DFT results

compound  symmetry  case  theory  remark  result
Ba2SnRuO6  P4/mmm  -  PBE  -  D(E) averaged from about 0.4 eV below to about 0.4 eV above EF 0.325 states/eV per atom; spin polarization near EF -27.24 %; largest local magnetic moment (spin contribution) 1.414 Bohr magnetons
Mn3PtNi2Sb3  P3m1  -  PBEsol  -  D(E) averaged from about 0.4 eV below to about 0.4 eV above EF 0.293 states/eV per atom; spin polarization near EF 65.39 %; largest local magnetic moment (spin contribution) 3.601 Bohr magnetons
WSiC2  P63mc  Al_Si, 1-in-8 replacement  PBEsol  -  D(E) averaged from about 0.4 eV below to about 0.4 eV above EF 0.366 states/eV per atom
BaMg2  P63/mmc  -  LDA  -  D(E) averaged from about 0.4 eV below to about 0.4 eV above EF 0.835 states/eV per atom
ordered NbS1.25Se0.75  P3m1  -  GFN1-xTB (tight binding)  doubtful: the average over energy may be far from the value at the Fermi level itself, and can even change the other way  D(E) averaged from about 0.4 eV below to about 0.4 eV above EF 1.041 states/eV per atom
CSi3  Pm  neutral O_i, periodic cell with 24 atoms  RPBE  -  D(E) averaged from about 0.4 eV below to about 0.4 eV above EF 0.162 states/eV per atom
4H-niobium diselenide  -  -  GFN1-xTB (tight binding)  -  D(E) averaged from about 0.4 eV below to about 0.4 eV above EF 1.053 states/eV per atom
ordered Sn0.5Si3.5GeC3  Pm  Fe_Si (site 4 of 7), 1-in-14 replacement  PBEsol  -  D(E) averaged from about 0.4 eV below to about 0.4 eV above EF 0.183 states/eV per atom; spin polarization near EF -39.21 %; net magnetic moment of the simulation cell (spin only) 2.558 Bohr magnetons; largest local magnetic moment (spin contribution) 1.986 Bohr magnetons
C15 CaAl2  -  Ga_Al, 1-in-16 replacement  r²SCAN  -  D(E) averaged from about 0.4 eV below to about 0.4 eV above EF 0.468 states/eV per atom
rhombohedral antimony  R-3m  neutral v_Sb, periodic cell with 32 atoms  PBE  -  D(E) averaged from about 0.4 eV below to about 0.4 eV above EF 0.338 states/eV per atom
Nb2SC MAX phase  P63/mmc  -  LAK  -  D(E) averaged from about 0.4 eV below to about 0.4 eV above EF 0.410 states/eV per atom
SiC  Cm  -  PBEsol+D3(BJ)  -  D(E) averaged from about 0.4 eV below to about 0.4 eV above EF 0.134 states/eV per atom
CsOs2O6  I41/amd  -  PBEsol  -  D(E) averaged from about 0.4 eV below to about 0.4 eV above EF 0.591 states/eV per atom
CoCuGaAs  Pmn21  Sn_Ga, 1-in-8 replacement  PBE  -  D(E) averaged from about 0.4 eV below to about 0.4 eV above EF 0.450 states/eV per atom
Ta3Al5  Pmmm  neutral Al vacancy (site 1 of 4), 32-atom cell  r²SCAN  -  D(E) averaged from about 0.4 eV below to about 0.4 eV above EF 0.452 states/eV per atom
L12 PdNi3  Pm-3m  -  PBE  -  D(E) averaged from about 0.4 eV below to about 0.4 eV above EF 1.536 states/eV per atom; spin polarization near EF -66.26 %; largest local magnetic moment (spin contribution) 0.725 Bohr magnetons